Computed values

With PBEsol on HSE06 geometries, we obtain for Ga_Si–Ga_Si in 4H-SiC (4H polytype, charge -1, spin 1/2, on the hexagonal site of Si and the hexagonal site of Si, about Cs symmetry, nucleus: Si with 4 C at 1.82 to 1.90 Å, 1.82 Å from the atom with the most spin) (remark: the isotropic part lacks core polarization) an isotropic part of the ²⁹Si hyperfine tensor of 12.1 MHz and an axial spin-dipolar term b of the ²⁹Si A-tensor (A∥ = a_iso + 2b) of 0.00 MHz.